According to PBEsol, MgZnHg2SeTe3 (space group No. 25) has a shear modulus (Hill average) of 15.56 GPa, a Young's modulus (Hill average) of 41.81 GPa, a highest zone-centre vibration of the computed cell of 275.5 cm⁻¹, an energy of mixing from MgZn3SeTe3 and MgHg3SeTe3 in the Pmm2 structure of 7.133 meV/atom, a Poisson's ratio (Hill average) of 0.343 and a longitudinal speed of sound in a polycrystal of 3.191 km/s.
At the B1WC level, Ga substituting for Al (site 2 of 2) in ZnAl2SeTe3 (space group P1) (25% Ga) shows a calculated widest gap near the Fermi level of 2.015 eV and a calculated gap between filled and empty levels of 2.015 eV.
At the revTPSS level, LaAg2CdIn (space group P4/mmm) (remark: doubtful: it includes the strain energy of another functional's geometry) shows an energy of formation of -0.19 eV per atom.
At the r2SCAN+SOC level, a neutral tin-site vacancy (site 1 of 6) in Sn3SiGe4 (space group No. 8) (48-atom cell, μi = μi(pure element)) (remark: doubtful: it includes the strain energy of another functional's geometry) shows a defect formation energy of 2.08 eV.
According to optB88-vdW, MoGaO4 (space group No. 109) has a net moment of 0.14 μB per atom.
At the r2SCAN level, the (100) surface plane of Ta4Mo3 (space group No. 12) (film 15.2 angstroms in thickness) shows a surface energy of 3.02 J/m².
At the LDA level, MgScGa (space group No. 216) (remark: doubtful: the gap is so narrow that the bands may be crossed or inverted) shows a calculated band gap of 0.07 eV.
According to optB88-vdW, a neutral Br vacancy in Na2HOBr (space group P21/m) (30-atom cell) (remark: doubtful: the moment doesn't fit the electron count, so bands are partly filled on this k-mesh) has a calculated widest gap near the Fermi level of 2.647 eV and a calculated gap between filled and empty levels of 0.000 eV.
At the MACE-MPA-0+D3(BJ) (machine-learned potential) level, the (001) surface plane of CdZrF6 (space group No. 225) (film 16.9 angstroms in thickness) shows a surface energy of 0.39 J/m².
At the r2SCAN level, GeBiTe3 (space group C2/m) (remark: doubtful: it includes the strain energy of another functional's geometry) shows an energy of formation of -0.07 eV per atom.
At the r2SCAN level, neutral antisite cadmium on the tellurium sublattice in Cd3S2Te (space group No. 156) (periodic cell with 24 atoms) (remark: doubtful) shows a calculated widest gap near the Fermi level of 0.868 eV.
At the rev-vdW-DF2 level, CaB2F8 (space group No. 12) (remark: doubtful) shows a hole mass (harmonic mean over directions) of 6.862 m_e.
According to PBEsol, the (101) surface plane of ScTiAg4 (space group No. 123) (film 12.8 angstroms in thickness) has a net moment of 0.18 μB per atom.
According to HSE06, the (110) surface plane of Fr2ScAgCl6 (space group No. 225) (film 14.7 angstroms in thickness) has a mean distance to the nearest neighbour of 2.748 Å, a distance between the film's outermost nuclei of 14.68 Å and a shortest distance between two atoms of 2.376 Å.
At the r2SCAN+rVV10 level, Au5Sn (space group R32) shows a density of states within about 0.4 eV of the Fermi level of 0.272 states/eV per atom.
At the PBEsol level, a tantalum-for-molybdenum substitution (next to 2 Mo, 8 Pt and 2 W) in WMoPt2 (space group No. 6) (on 1 of 8 sublattice sites) shows a substitution energy of -0.54 eV.